First-principles data

DFT-PBEsol gives BeZn4Se2Te3 in Cm a mean electron effective mass of 0.11 m_e.
DFT (LDA) predicts that SrCa₂Se₃ in P3̄m1 has a mean electron effective mass of 0.36 m_e.
DFT-r2SCAN gives CsYSe₂ in R3m a mean electron effective mass of 0.54 m_e.
DFT-r2SCAN predicts that SrZn₂TeO₆ in R3̄ has a mean electron effective mass of 0.39 m_e.
HLE17 gives YK₂BiSeS₃ in Pm a mean electron effective mass of 0.53 m_e.
DFT-PBEsol gives LuNbS₂O₂ in C2 a mean electron effective mass of 0.82 m_e.
LAK predicts that RbHgBiBr₆ in P312 has a mean electron effective mass of 0.77 m_e.
r²SCAN+D3(BJ) predicts that SrZnAsI in R-3m has a mean electron effective mass of 0.15 m_e.
TASK gives SiSbH in P3m1 a mean electron effective mass of 0.27 m_e.
DFT-PBEsol gives SrMg2H6 in P-31m a mean electron effective mass of 0.50 m_e.
DFT-PBEsol predicts that ScAl3GeO8 in Cm has a mean electron effective mass of 0.62 m_e.
DFT-HSE06 gives ordered Rb₁.₅K₀.₅O in P4̄m2 a mean electron effective mass of 0.38 m_e.